DFT results

HISS gives SrSe4 (C2/c, #15) (remark: doubtful: this method may have relaxed the cell to another structure than the given one) a theoretical Eg^dir of 2.315 eV.
PET-OMat-S (machine-learned potential) gives In3AlSb4 (Pmm2, #25) an average lattice thermal conductivity at room temperature of 8.744 W m⁻¹ K⁻¹ and an average κL at room temperature (isotopically pure) of 8.783 W m⁻¹ K⁻¹.
TM predicts that CdPt5Sb (P4/mmm, #123) has a volume of 17.1 Å³/atom.
DFT (r2SCAN) gives Mg2ThS4 (Cmmm, #65) an εs of 21.7.
DFT (r2SCAN) predicts that SnAu2Sb (Pm, #6) has a ρ of 11.71 g/cc, a ⟨dNN⟩ of 2.819 Å, a unit cell dimension a of 4.144 Å, a b-axis length of 3.955 Å, a length of lattice vector c of 5.652 Å and an angle β between the conventional lattice vectors a and c of 103.8 deg.
PET-OMat-S (machine-learned potential) gives Zr2AgAl2 (P4/mbm, #127) a frequency of the lowest Γ-point optical mode (negative values denote imaginary frequencies) of 73.18 cm^-1.
DFT (LDA) predicts that LaMnSi (P4/nmm, #129) has a magnetization M of 0.56 μB/atom. In experiments on it, the saturation moment per atom is 0.08 μB (PbFCl type).
optB88-vdW predicts that Hf3TiN4 (P4/mmm, #123) has an E_form of -1.95 eV/atom.
RPA@r2SCAN predicts that NbV5In2 (I4/mmm, #139) has an E_form of -0.02 eV/atom.
DFT (PBEsol) predicts that Ba5SrO2S4 (C2/m, #12) has an isotropic aggregate VP of 4.218 km s⁻¹, an aggregate shear-wave velocity VS of 2.259 km s⁻¹ and a ΘD (elastic) of 251.0 K.
hybrid DFT (HSE06) gives indium orthoniobate (P2/c, #13) ([100], [010] shear strain component = +3%) a frequency of the lowest Γ-point optical mode (negative values denote imaginary frequencies) of 117.0 cm^-1.
PET-OMAD-S (machine-learned potential) gives KNa2P (Pmmn, #59) (biaxially strained by -0.75% in the (001) plane) (remark: without LO-TO splitting) a maximum zone-center phonon frequency (no LO-TO splitting) of 236 cm^-1.
PET-OMAD-S (machine-learned potential) gives Ca2Rh3Sb (R-3m, #166) a frequency of the lowest Γ-point optical mode (negative values denote imaginary frequencies) of 82.24 cm^-1.
DFT (r2SCAN) predicts that In2Ga2S5Se (C2, #5) (uniaxially strained by -4.5% along [100], zero transverse strain) has a frequency of the lowest Γ-point optical mode (negative values denote imaginary frequencies) of 60.18 cm^-1.
DFT (PBEsol) predicts that Sc2Ti4C3 (C2/m, #12) (in the Zr4Sc2C3 lattice) (remark: without LO-TO splitting) has a maximum zone-center phonon frequency (no LO-TO splitting) of 539 cm^-1.
DFT (r2SCAN) predicts that ZrNbGaC (P-6m2, #187) (remark: doubtful: the average over energy may be far from the value at the Fermi level itself, and can even change the other way) has a N(E) within ~0.2 eV of EF of 0.325 states/eV per atom.
rev-vdW-DF2+U gives LaSH (P6_3/mmc, #194) an electron effective mass of 0.43 m_e.
hybrid DFT (HSE06) predicts that LiVF6 (Fm-3m, #225) (remark: without LO-TO splitting) has a maximum zone-center phonon frequency (no LO-TO splitting) of 712 cm^-1.
DFT (r2SCAN) gives Cu4AlGaS6 (Cm, #8) (biaxially strained by +2.4% in the (001) plane) a maximum first-shell Al–neighbour separation r_max of 2.306 Å and an out-of-plane strain ε⊥ for the (001) orientation of -1.718 %.
GW (G₀W₀@HSE06) gives ScAlO3 (Pmc21) a theoretical Eg^dir of 6.553 eV.
r2SCAN+rVV10 gives IrCoGeSi (Pmn21) a theoretical E_gap of 0.00 eV.
DFT (r2SCAN) predicts that BaCuAlSi2 (I-4m2, #119) (+1.6% uniaxial deformation along [001]) has a volume of 20.0 Å³/atom.
DD-r2SCANH gives HfGeO4 (C2/m) a theoretical Eg^dir of 7.109 eV.
HSE06+BSE predicts that SrGeNb2O8 (C2/m, #12) has a binding energy of the lowest zero-momentum exciton of 1.180 eV, a lowest optically allowed excitonic transition energy of 4.676 eV and an index of refraction n at a wavelength of 589 nm accounting for electron-hole attraction of 1.917.